First-principles data

According to RPBE, diffusion of the pair of substitutional Mo and a vacancy on Ni sites along the (110) twin boundary in MnP-type NiSi (remark: not checked against measurements) has a segregation energy from the same defect in bulk NiSi (negative if bound) of -0.85 eV.